CrGe2F6 [P-1, triclinic], neutral fluorine vacancy (site 2 of 3), cell size N_atoms = 36; DFT-LDA; total spin magnetic moment of the cell: 15 Bohr magnetons; largest atomic spin magnetic moment: 3.951 Bohr magnetons
omega-phase Ti; DFT-LDA; DOS near E_F (about ±0.4 eV): 1.249 states/eV per atom